Q: What does rVV10 give for the neutral Zr vacancy in ZrPt₅As (P4/mmm) (relative to the pure elements, supercell of 28 atoms) (remark: doubtful: it includes the strain energy of another functional's geometry)?
A: The formation enthalpy is 2.83 eV.

Task: estimate the DFT-PBEsol result for a neutral Ca-on-La antisite in CaLa2Zn (Immm) (36-atom cell, from the pure elements).
Answer: formation enthalpy 0.29 eV

Q: What does hybrid DFT (HSE06) give for a neutral Zr-on-Hf antisite in HfZrO4 (I41md) (24-atom cell, from the pure elements) (remark: doubtful)?
A: The formation enthalpy is 0.06 eV.

Q: What does DFT-PBEsol give for a neutral Cd antisite on the Zn site (site 1 of 3) in Cd₅Zn₃Se₈ (Cm) (relative to the pure elements, supercell of 32 atoms)?
A: The formation enthalpy is 0.08 eV.

Q: What does SOGGA give for a neutral Hf antisite on the Ti site (site 2 of 3) in HfTi₅N₆ (P4/mmm) (relative to the pure elements, supercell of 48 atoms) (remark: doubtful: it includes the strain energy of another functional's geometry)?
A: The formation enthalpy is -0.11 eV.

Task: estimate the r2SCAN+D3(BJ) result for neutral interstitial O in silver(II) sulfate (AgSO₄) (P1̄) (relative to the pure elements, supercell of 36 atoms) (remark: doubtful: it includes the strain energy of another functional's geometry).
Answer: formation enthalpy 1.49 eV

Q: What does DFT-PBEsol give for a neutral Sn antisite on the Rh site in RhPtPdSn (Pmmm) (relative to the pure elements, supercell of 32 atoms)?
A: The formation enthalpy is -0.08 eV.

Task: estimate the PET-MAD-S 1.6 (machine-learned potential) result for a neutral Ag-on-Ga antisite in Sc2AgGa (P4/mmm) (32-atom cell, from the pure elements).
Answer: formation enthalpy 0.58 eV